B3LYP-D4/C-PCM with 12 explicit outer waters predicts that aqueous [Ni(NCS)(H2O)5]⁺ (octahedral, triplet, ligand bound by 1 N; ligand, in any protonation state: thiocyanate) has an average Ni–N(ligand) bond length of 2.064 Å, a mean bond length ⟨Ni–Ow⟩ of 2.113 Å, a total number of HBs donated to the outer solvating waters of 10 and a number of H-bonds accepted from outer-shell waters of 7.